C12H12Cu2O4S4 (P21/c); r²SCAN+rVV10; elastic constant C<sub>46</sub> 15.9 GPa
NbRu6Ga5 (Cmmm); r2SCAN; elastic constant C<sub>11</sub> 377 GPa; elastic constant C<sub>12</sub> 151 GPa; elastic constant C<sub>13</sub> 169 GPa; elastic constant C<sub>22</sub> 384 GPa; elastic constant C<sub>23</sub> 170 GPa; elastic constant C<sub>33</sub> 364 GPa
monoclinic Y<sub>2</sub>CoF<sub>8</sub> (C2/m); r²SCAN+U; elastic constant C<sub>44</sub> 33.6 GPa; elastic constant C<sub>55</sub> 73.3 GPa; elastic constant C<sub>66</sub> 19.7 GPa; elastic constant C<sub>15</sub> -26.3 GPa; elastic constant C<sub>25</sub> 30.9 GPa; elastic constant C<sub>35</sub> 5.9 GPa
orthorhombic Sr<sub>2</sub>PtGe<sub>3</sub> (Pmm2); r2SCAN; elastic constant C<sub>44</sub> 26.7 GPa; elastic constant C<sub>55</sub> 42.9 GPa; elastic constant C<sub>66</sub> 30.4 GPa
orthorhombic V<sub>15</sub>Au (Pmmm); r2SCAN; elastic constant C<sub>11</sub> 288 GPa; elastic constant C<sub>12</sub> 152 GPa; elastic constant C<sub>13</sub> 144 GPa; elastic constant C<sub>22</sub> 284 GPa; elastic constant C<sub>23</sub> 146 GPa; elastic constant C<sub>33</sub> 293 GPa
ScPd7Si2 (I4/mmm); r2SCAN; elastic constant C<sub>11</sub> 242 GPa; elastic constant C<sub>12</sub> 157 GPa; elastic constant C<sub>13</sub> 118 GPa; elastic constant C<sub>33</sub> 262 GPa; elastic constant C<sub>44</sub> 43.1 GPa; elastic constant C<sub>66</sub> 102 GPa
triclinic Cu<sub>7</sub>Ag (P-1); r2SCAN; elastic constant C<sub>11</sub> 237 GPa; elastic constant C<sub>12</sub> 117 GPa; elastic constant C<sub>13</sub> 105 GPa; elastic constant C<sub>22</sub> 217 GPa; elastic constant C<sub>23</sub> 121 GPa; elastic constant C<sub>33</sub> 226 GPa
ThCr2Si2-type LaCo2P2 (I4/mmm); r2SCAN; elastic constant C<sub>11</sub> 247 GPa; elastic constant C<sub>12</sub> 44.5 GPa; elastic constant C<sub>13</sub> 101 GPa; elastic constant C<sub>33</sub> 136 GPa; elastic constant C<sub>44</sub> 74.9 GPa; elastic constant C<sub>66</sub> 75.8 GPa
palmierite-type Ba<sub>3</sub>Nb<sub>2</sub>O<sub>8</sub>; r2SCAN; elastic constant C<sub>11</sub> 97.7 GPa; elastic constant C<sub>12</sub> 43.3 GPa; elastic constant C<sub>13</sub> 60.8 GPa; elastic constant C<sub>33</sub> 180 GPa; elastic constant C<sub>44</sub> 23.3 GPa; elastic constant C<sub>14</sub> -4.7 GPa
monoclinic Ca<sub>2</sub>InIrO<sub>6</sub> (P2<sub>1</sub>/c); r2SCAN; elastic constant C<sub>46</sub> 1.6 GPa
orthorhombic Rb<sub>2</sub>Au<sub>3</sub> (Immm); r2SCAN; elastic constant C<sub>44</sub> 11.6 GPa; elastic constant C<sub>55</sub> 7.1 GPa; elastic constant C<sub>66</sub> 22.6 GPa
triclinic C<sub>18</sub>H<sub>18</sub>N<sub>2</sub> (P-1); r²SCAN+rVV10; elastic constant C<sub>11</sub> 16.8 GPa; elastic constant C<sub>12</sub> 12.5 GPa; elastic constant C<sub>13</sub> 11.0 GPa; elastic constant C<sub>22</sub> 18.4 GPa; elastic constant C<sub>23</sub> 8.7 GPa; elastic constant C<sub>33</sub> 16.4 GPa